{"compound": "rock-salt ZrN", "space_group": "Fm-3m", "system": "+0.75% biaxial strain in the (001) plane", "method": "PBE", "mass density [g cm⁻³]": 7.125, "mean nearest-neighbor separation [Å]": 2.289, "minimum first-shell distance around Zr [Å]": 2.289, "maximum first-shell Zr–neighbour separation r_max [Å]": 2.314, "lattice strain Δd/d0 of the (001) planes [%]": -0.330, "expt.": "unstrained ZrN (Fm-3m): density 7.32 g/cm³ (theoretical density)"}
{"compound": "L11 PdPt", "method": "PBE", "mass density [g cm⁻³]": 16.23, "mean nearest-neighbor separation [Å]": 2.787, "length of lattice vector a [Å]": 2.787, "c lattice constant [Å]": 13.76, "⟨d⟩ from the Pt site to its 12 NNs [Å]": 2.794}
{"compound": "Mn2SeTe", "space_group": "P3m1", "method": "PBEsol", "remark": "not the ground state", "enthalpy of formation [eV/atom]": 0.01}
{"compound": "AlGa3In2As6", "space_group": "P3m1", "method": "SevenNet-0+D3(BJ) (machine-learned potential)", "enthalpy of formation [eV/atom]": -0.26}
{"compound": "CoFeSr2O6", "space_group": "P4/mmm", "method": "PET-OMat-S (machine-learned potential)", "V/N [Å³ per atom]": 11.8}
{"compound": "SnGeS2Se2", "system": "sheet", "method": "LDA", "remark": "doubtful", "E_vac − E_VBM [eV]": 6.40}
{"compound": "K2SnWF12", "space_group": "Cmmm", "method": "LDA", "length of lattice vector a [Å]": 7.185, "lattice parameter b [Å]": 7.550, "c lattice constant [Å]": 9.148, "mass density [g cm⁻³]": 4.074, "mean nearest-neighbor separation [Å]": 1.962}
{"compound": "HfZrTi2O8", "space_group": "P2", "system": "+0.5% uniaxial strain along [010]", "method": "r2SCAN", "maximum first-shell Zr–neighbour separation r_max [Å]": 2.165}
{"compound": "PtIrMn6", "space_group": "P-6m2", "method": "PBE", "remark": "without LO-TO splitting", "top zone-centre optical mode [cm-1]": 310}
{"compound": "lithium bismuthate (LiBiO3)", "space_group": "R-3", "method": "PBE", "V/N [Å³ per atom]": 13.0}
{"compound": "ZrO2", "space_group": "P42/nmc", "system": "-4.5% biaxial strain in the (100) plane, other dimensions held", "method": "mBJ", "remark": "doubtful", "direction-averaged hole mass mh (harmonic mean) [m0]": 1.361}
{"compound": "PbSn4Se5", "space_group": "I4/mmm", "method": "r2SCAN", "V/N [Å³ per atom]": 27.7}
{"compound": "YLa5O9", "space_group": "P3m1", "system": "[0001], [1-100] shear strain component = +4.5%", "method": "PBE", "remark": "doubtful", "direction-averaged hole mass mh (harmonic mean) [m0]": 4.199}
{"compound": "gamma-CuTi", "space_group": "P4/nmm", "method": "PBE", "DOS near EF (about ±0.2 eV) [states/eV per atom]": 0.618, "mean Fermi velocity ⟨vF⟩ [10⁵ m/s]": 3.670, "relative energy E_rel vs. the CuPt-type polymorph [meV/atom]": -248.5}
{"compound": "Zr3CN2", "space_group": "Immm", "system": "-2% uniaxial strain parallel to [001]", "method": "CHGNet 0.3.0 (machine-learned potential)", "E_strain [meV/atom]": 2.862, "σ (uniaxial, tension positive) [GPa]": -3.767}
{"compound": "rhombohedral elemental antimony", "space_group": "R-3m", "system": "under 1.5 GPa", "method": "PBE", "remark": "doubtful: the k-mesh, or the interpolation on it, may be too coarse", "DOS near EF (about ±0.2 eV) [states/eV per atom]": 0.067, "free-carrier plasma energy averaged over all directions [eV]": 2.265, "ab-plane unscreened plasma frequency [eV]": 2.392, "c-axis unscreened plasma energy [eV]": 1.987, "ρ × λ (directional average) [10⁻¹⁶ Ω m²]": 80.95, "in-plane ρλ product [10⁻¹⁶ Ω m²]": 76.65}
{"compound": "MoVSr2O6", "space_group": "Fm-3m", "method": "PBEsol", "remark": "not the ground state; doubtful", "compression modulus [GPa]": 200}
{"compound": "Ti2VMoS8", "space_group": "P3m1", "method": "PBE", "calculated energy gap [eV]": 0.00}
{"compound": "Ni6FeOs", "space_group": "C2/m", "method": "MACE-MPA-0 (machine-learned potential)", "compression modulus [GPa]": 238}
{"compound": "In6Se7", "space_group": "P21/m", "system": "+1% uniaxial strain parallel to [100]", "method": "PBE", "E_strain [meV/atom]": 0.389, "σ (uniaxial, tension positive) [GPa]": 0.471}
{"compound": "PdLiSi2", "space_group": "Cmcm", "system": "at the lattice parameters of LiNiSi2", "method": "PBE", "mean nearest-neighbor separation [Å]": 2.424, "⟨d⟩ from the Pd site to its 5 NNs [Å]": 2.366}
{"compound": "pyrochlore AgTaO3", "space_group": "Fd-3m", "system": "+2.4% biaxial strain in the (110) plane", "method": "HSE06", "calculated energy gap [eV]": 2.36}
{"compound": "LiGdS2O8", "space_group": "P-4n2", "method": "PBE+U", "length of lattice vector a [Å]": 7.634, "c lattice constant [Å]": 6.092}
{"compound": "ZnTe", "space_group": "F-43m", "system": "+3.6% biaxial strain in the (001) plane", "method": "HSE06", "calculated energy gap [eV]": 1.38, "expt.": "unstrained ZnTe (F-43m): band gap 2.28 eV (298 K)"}
{"compound": "nickel monoselenide (NiSe)", "system": "two-dimensional structure", "method": "PBE+SOC", "work function φ [eV]": 4.50}
{"compound": "AlBiO3", "space_group": "R3m", "system": "at the lattice parameters of BiScO3", "method": "PBE", "calculated Eg (direct) [eV]": 3.653}
{"compound": "Al3P2As", "space_group": "Imm2", "system": "+0.8% biaxial strain in the (001) plane", "method": "LDA", "remark": "without LO-TO splitting", "top zone-centre optical mode [cm-1]": 433}
{"compound": "Al2NP", "space_group": "P3m1", "system": "+0.5% (0001) biaxial strain", "method": "LDA", "frequency of the lowest Γ-point optical mode (negative values denote imaginary frequencies) [cm-1]": 148.6}
{"compound": "ordered In1.5Ga0.5NAs", "space_group": "P3m1", "method": "PBE", "DOS near EF (about ±0.2 eV) [states/eV per atom]": 0.112}
{"compound": "Al2Nb", "space_group": "I4/mmm", "method": "PBEsol", "DOS near EF (about ±0.2 eV) [states/eV per atom]": 0.737, "mean Fermi velocity ⟨vF⟩ [10⁵ m/s]": 4.334}
{"compound": "tetragonal pentatantalum trisilicide", "method": "SCAN", "remark": "doubtful: it includes the strain energy of another functional's geometry", "enthalpy of formation [eV/atom]": -0.57, "expt.": "formation enthalpy -76 kcal/mol, or -0.412 eV/atom (298 K)"}
{"compound": "AlNaSiO4", "space_group": "P63", "method": "SevenNet-l3i5 (machine-learned potential)", "enthalpy of formation [eV/atom]": -2.72, "expt.": "AlNaSiO4 (nepheline, P63): formation enthalpy -3.0915 eV/atom (298 K)"}